Computed values

| Compound | Space group | Theory | Result |
|---|---|---|---|
| Ca2Mg6Ge3 | P-62m | DFT (r2SCAN) | wavelength (dip in reflectance) 660 nm; reflectance (dip in reflectance) 46 % |
| rhombohedral Ca2Mg17 | R-3m | DFT (r2SCAN) | mean Bader charge (Ca) 1.33 e |
| Tl3NpSn2Te6 | C2/m | r2SCAN+rVV10 | electrons per atom (filled shells, Sn 5s) 1.8; band centre from the Fermi level (filled shells, Sn 5s) -5.79 eV; electrons per atom (filled shells, Sn 5p) 2.0; electrons per atom (filled shells, Te 5s) 1.7; band centre from the Fermi level (filled shells, Te 5s) -10.75 eV; electrons per atom (filled shells, Te 5p) 4.3 |
| tetragonal HfVGa | I4/mmm | DFT (r2SCAN) | log moment slope with log volume 2.23; hydrostatic bulk modulus 130 GPa |
| Eu3Pt2 | R-3 | DFT (r2SCAN) | nearest neighbours (Eu–Pt) 2.97 Å |
| orthorhombic NaCuCd2F8 | Cmmm | r2SCAN shifted to the HSE06 gap | refractive index at 589 nm (along a) 1.68; refractive index at 589 nm (along b) 1.70; refractive index at 589 nm (along c) 1.67 |
| rhombohedral BaLa2Ag2In2 | R-3m | DFT (r2SCAN) | states at the Fermi level per eV per atom of its element (Ba 5d) 0.40; states at the Fermi level per eV per atom of its element (La 5d) 0.88; states at the Fermi level per eV per atom of its element (La 4f) 0.11; states at the Fermi level per eV per atom of its element (Ag 4d) 0.050; states at the Fermi level per eV per atom of its element (In 5s) 0.022; states at the Fermi level per eV per atom of its element (In 5p) 0.89 |
| orthorhombic Cs2AgCuBr4 | Fddd | r2SCAN+rVV10 shifted to the HSE06 gap | refractive index at 589 nm (along a) 1.84; refractive index at 589 nm (along b) 1.83; refractive index at 589 nm (along c) 1.82 |
| orthorhombic BaSe3 | P21212 | r2SCAN+rVV10 | nearest neighbours (Se–Se) 2.39 Å; nearest neighbours (Ba–Se) 3.34 Å |
| monoclinic Li2Mg2US6 | C2/m | DFT (r2SCAN) | quadrupole coupling size (Mg) 2.03 MHz; highest NQR line (Mg) 0.607 MHz; field gradient Vzz (U) 1.70 ×10²¹ V/m²; field gradient's asymmetry (U) 0.73 |
| orthorhombic NiTe2O5 | Pnma | r2SCAN+U | elastic constant (C11) 95.6 GPa; elastic constant (C12) 36.9 GPa; elastic constant (C13) 54.8 GPa; elastic constant (C22) 89.9 GPa; elastic constant (C23) 37.3 GPa; elastic constant (C33) 72.6 GPa |
| monoclinic Ca2CrF6 | P21/c | r2SCAN+U | Curie temperature 0.99 K; mean field temperature 1.3 K; Curie Weiss temperature 1.3 K; magnon bandwidth 0.25 meV; spin wave stiffness 0.91 meV Å²; exchange stiffness 0.01 pJ/m |
| tetragonal SrCu12 | I4/mmm | DFT (r2SCAN) | unscreened plasma energy of free electrons 5.35 eV; least unscreened plasma energy over polarisations 4.65 eV; lowest plasmon 7.73 eV; plasmonic quality −ε1/ε2 at 633 nm 0.91; sunlight absorbed by an opaque piece 27 %; daylight through a 10 nm film 34 % |
| tetragonal LaCoN | P42/mmc | DFT (r2SCAN) | largest spin moment within a sphere 1.41 μB; best other order less best altermagnet -30 meV per magnetic atom |
| Bi6SnO12 | R-3 | hybrid DFT (HSE06) | calculated band gap 0.00 eV |
| trigonal SrSn2Te3 | P-3m1 | r2SCAN+rVV10 | volume 33.9 Å³/atom |